Computed values

* ordered Mg$_{0.5}$Hg$_{0.5}$S (space group Pmc2$_1$, #26): vdW-DF harmonic mean of the directional hole effective masses 0.541 m0
* CaMg3Mo4O16 (space group C2): MS2 (remark: doubtful) harmonic mean of the directional hole effective masses 2.912 m0